Simulation summary

[HSE06 (partly with r²SCAN force constants) + T-matrix and Boltzmann transport] 4H-SiC (P63mc), Ru on C's site, 4H polytype, quasi-cubic (k) C site, neutral, averaged over directions (remark: the same calculation in r2SCAN missed its lab check; from a small supercell, whose images affect the defect strongly; rough, as it relaxed to another structure than r2SCAN's; that move may be an artifact of one k-point): concentration of defects at which the phonon thermal conductivity at 300 K falls by 10% = 1.1e+18 cm⁻³, concentration of defects at which the phonon thermal conductivity at 300 K falls by 50% = 2.6e+19 cm⁻³